Simulation summary

| formula | space group | case | theory | remark | result |
|---|---|---|---|---|---|
| post-perovskite CaRuO3 | - | - | TPSS | doubtful: a missing or small moment may come from starting with too little spin, or none | DOS within ~0.2 eV of EF 0.598 states/eV per atom |
| In4AlAs3Sb2 | R3m | -1.5% biaxial strain in the (0001) plane | HSE06 hybrid DFT | - | DOS within ~0.2 eV of EF 0.023 states/eV per atom; strain energy 4.813 meV/atom; average in-plane normal stress (+ tensile, − compressive) -1.753 GPa |
| Ca2GeAl | Cmcm | - | r2SCAN meta-GGA | - | DOS within ~0.2 eV of EF 0.472 states/eV per atom |
| MoPt5 | P-62m | - | r2SCAN meta-GGA | - | DOS within ~0.2 eV of EF 1.136 states/eV per atom; orientationally averaged unscreened plasma frequency 3.907 eV; in-plane Drude plasma frequency 4.324 eV; c-axis Drude plasma frequency 2.896 eV; (ρλ)_avg over directions 10.10 10⁻¹⁶ Ω m²; product of resistivity and electron mean free path in the ab plane 8.472 10⁻¹⁶ Ω m² |
| AuInTe2 | R3m | - | DFT (PBEsol) | - | DOS within ~0.2 eV of EF 0.236 states/eV per atom; average electron speed at the Fermi level 4.516 10⁵ m/s; Hill shear modulus 11.98 GPa; polycrystalline Young's modulus (Hill) 33.22 GPa; C11 77.28 GPa; C12 53.03 GPa |
| TaNb2Au6 | R-3m | - | r2SCAN+SOC | - | DOS within ~0.2 eV of EF 0.277 states/eV per atom |
| Zr2P2O | C2/m | -3% biaxial strain in the (100) plane, other dimensions held | SG4 | - | DOS within ~0.2 eV of EF 0.203 states/eV per atom; strain energy 28.05 meV/atom; average in-plane normal stress (+ tensile, − compressive) -8.588 GPa |
| V2Zn5In | C222 | - | DFT-LDA | - | DOS within ~0.2 eV of EF 0.885 states/eV per atom; spin polarization around the Fermi energy -4.58 %; maximum site-projected spin moment 1.720 μB |